Simulation summary

Compound; Space group; Case; Theory; Remark; Result
La8As5P; I-4; neutral As vacancy (site 2 of 2), 28-atom cell; AM05; -; density of states within about 0.4 eV of the Fermi level 0.926 states/eV per atom
Mo9Pt2Ag; P2/m; molybdenum-site tungsten (site 2 of 4), sublattice concentration 1/18; HSE06; -; density of states within about 0.4 eV of the Fermi level 0.594 states/eV per atom
two-layer pseudowollastonite (CaSiO3); C2/c; calcium-site hafnium (site 2 of 2), sublattice concentration 1/6; HSE06; doubtful: two programs disagree under PBEsol; largest spin moment on one atom 0.628 μB
Cs2WBr6; Fm-3m; (111) surface, 12.2 Å film; r²SCAN; -; surface energy 0.1 J/m2
K2HfH6; P-62m; -; LDA; -; hole mass (harmonic mean over directions) 2.598 m_e
Mg2Cd2Se3Te; R3m; tellurium-site bromine, sublattice concentration 1/4; r²SCAN; -; "theoretical widest gap near the Fermi level 1.394 eV; theoretical gap between filled and empty levels 0.000 eV"
full-Heusler Co2FeAl; -; aluminum-site cadmium, sublattice concentration 1/8; HSE06; doubtful: the cells may be in different spin or electronic states, so their differences needn't come from the stated change; "density of states within about 0.4 eV of the Fermi level 0.272 states/eV per atom; spin polarisation near the Fermi level -1.37 %; net spin moment of the cell 45.04 μB"
Ga5AlN3Sb3; Cm; -; TASK; -; hole mass (harmonic mean over directions) 0.377 m_e
SrMg6Al2; P4/mmm; -; HSE12; -; theoretical band gap 0.0 eV
V2CSi; P6_3/mmc; -; r²SCAN; -; density of states within about 0.4 eV of the Fermi level 0.515 states/eV per atom
MgTi(101) surface; P4/nmm; t_film = 8.2 Å; LDA; -; work function 3.6 eV
SrCa2Zn2Ga2(11-20) surface; R-3m; t_film = 4.5 Å; r²SCAN; doubtful; density of states within about 0.2 eV of the Fermi level 0.469 states/eV per atom
Mg2CdZn2Se5; Imm2; selenium-site antimony (next to 3 Mg and 1 Zn), 5% Sb-doped; r²SCAN; -; "net spin moment of the cell 1 μB; largest spin moment on one atom 0.290 μB"
AuAl; P4/nmm; (001) surface, 5.3 Å film; PBEsol; -; work function 4.6 eV
Sc3Zn4Sn2; P-62m; -; r²SCAN; -; "elastic constant C33 140.6 GPa; elastic constant C44 72.51 GPa; Poisson's ratio (Hill average) 0.254; longitudinal speed of sound in a polycrystal 4.952 km/s; transverse speed of sound in a polycrystal 2.843 km/s; elastic Debye temperature 352.5 K"
CaNbBi2O8; Cmmm; -; SevenNet-0 (machine-learned potential); -; lowest optical phonon at the zone centre (negative if imaginary) -115.8 cm⁻¹